DFT results

Task: estimate the MACE-MPA-0 (machine-learned potential) result for intermetallic TaW2Ti4Cr2 (C2/m) (remark: without LO-TO splitting).
Answer: highest zone-center phonon 230 cm-1

Q: What does r²SCAN give for β-quartz SiO2 (-0.8% uniaxial deformation along [0001])?
A: The mean transverse strain is 0.332 %.

Task: estimate the HSE06+D3 result for C1 S2 (P42/mnm).
Answer: lattice constant a 5.433 Å, lattice constant c 6.283 Å, density 1.363 g/cm³, mean distance to the nearest neighbour 1.541 Å, shortest distance from C to its first shell of neighbours 1.541 Å and longest distance from C to its first shell of neighbours 1.541 Å
Measurements on C1 S2 (phase not stated) find a density of 1.5539 g/cm³ (157.5 K).

Task: estimate the PBEsol result for C1 Cd1 N2 (I-42d).
Answer: elastic Debye temperature 233.9 K